Simulation summary

We ran DFT-PBEsol on the Cd impurity on the (111) surface of cubic nickel (Ni) (No. 225) (Cd substituting for a surface-layer Ni atom at the foot of the close-packed B-type step (triangular microfacet) on unreconstructed vicinal (332), terrace width 11.3 Å, one Cd per 7.3 Å of step) and found that its z − z(unrelaxed step edge) is -1.71 Å, its lateral offset from the unrelaxed step edge toward the lower terrace is 0.87 Å and its minimum Cd-Ni distance is 2.49 Å.
When the solute Ag on the (111) surface of Cu (Fm-3m) (unreconstructed, with the B step (close-packed, with a triangular microfacet), on the vicinal (332) surface with terraces 11.7 Å wide, one Ag per 7.6 Å of step, with Ag in place of a step-edge Cu atom) is calculated with DFT-PBEsol, the z − z(unrelaxed step edge) is 0.09 Å, the lateral offset from the unrelaxed step edge toward the lower terrace is 0.07 Å and the minimum Ag-Cu distance is 2.59 Å.
We ran DFT-PBEsol on the solute Mn on the (110) surface of Mo (Im-3m) (unreconstructed, with the step along [1-11], on the vicinal (5 4 -1) surface with terraces 11.5 Å wide, one Mn per 8.1 Å of step, with Mn attached to the step as an adatom) and found that its z − z(unrelaxed step edge) is -0.23 Å, its lateral offset from the unrelaxed step edge toward the lower terrace is 2.43 Å and its minimum Mn-Mo distance is 2.49 Å.
When the Sn impurity on the (0001) surface of hexagonal elemental ruthenium (Ru) (No. 194) (Sn substituting for a surface Ru atom at the foot of the close-packed A step (square microfacet), one per 8.1 Å of step, unreconstructed vicinal (01$\bar{1}$9) surface, alternating A and B steps, mean terrace width 10.5 Å) is calculated with DFT-PBEsol, the z − z(unrelaxed step edge) is -1.67 Å, the lateral offset from the unrelaxed step edge toward the lower terrace is 1.70 Å and the minimum Sn-Ru distance is 2.66 Å.